boron nitride [F-43m, #216], native N interstitial, in its lowest form at each charge / HSE06 (remark: not checked against measurements) / ΔV_rel (q = +1, EF = EV) 10.3 Å^3 / relaxation volume for q = +1, EF at the CBM 10.9 Å^3 / (dE_f/dε_∥)_min over orientations, (001) biaxial strain, tension positive, q = +1, EF = E_VBM -515 meV/% / biaxial strain coefficient of the defect formation energy ((001) plane, tensile positive), highest value over all orientations, charge state +1, Fermi energy at the valence-band edge -187 meV/% / rate of change of the formation energy with uniaxial-stress tensile strain along [110], q = +1, Fermi energy at the valence band edge, lowest value over orientations -260 meV/% / maximum strain derivative of the defect formation energy over orientations, uniaxial tension along [110], charge state +1, Fermi level at the VBM -94 meV/%